breakup of free CF₃COF⁺ into the FCO⁺ fragment ion and its neutral partner CF₃, parent molecule: trifluoroacetyl fluoride
functional: ωB97M-V//ωB97X-D3(BJ)
remark: not checked against measurements
ΔE_diss(0 K): 1.02 eV

removal of one neutral CO fragment from the free Mo(CO)₃(PF₃)⁻ ion to leave Mo(CO)₂(PF₃)⁻
functional: ωB97M-V//ωB97X-D3(BJ)
remark: not checked against measurements
ΔE_diss(0 K): 1.91 eV

O⁻ + NCl dissociation channel of the weakly bound gas-phase adduct ClNO⁻
functional: ωB97M-V//ωB97X-D3(BJ)
remark: not checked against measurements
ΔE_diss(0 K): 6.02 eV

gas-phase dissociation SeH(NMe2)⁻ (in loosely held pieces) → Se(NMe2)⁻ + H
functional: ωB97M-V//ωB97X-D3(BJ)
remark: not checked against measurements
ΔE_diss(0 K): 1.77 eV

the gas-phase dissociation C3F8⁻ (much stretched) → n-C3F7⁻ + F, parent molecule: octafluoropropane
functional: ωB97M-V//ωB97X-D3(BJ)
remark: not checked against measurements; the ion is at best metastable
ΔE_diss(0 K): 3.16 eV

reaction NiHBr⁺(g, rearranged) → NiH⁺(g) + Br(g)
functional: ωB97M-V//ωB97X-D3(BJ)
remark: not checked against measurements
ΔE_diss(0 K): 3.17 eV

gas-phase dissociation P(tBu)Cl2⁺ → P(tBu)Cl + Cl⁺
functional: ωB97M-V//ωB97X-D3(BJ)
remark: not checked against measurements
ΔE_diss(0 K): 7.85 eV

reaction Pt(CO)₂(PH₃)⁺(g) → Pt(CO)(PH₃)⁺(g) + CO(g)
functional: ωB97M-V//ωB97X-D3(BJ)
remark: not checked against measurements
ΔE_diss(0 K): 1.06 eV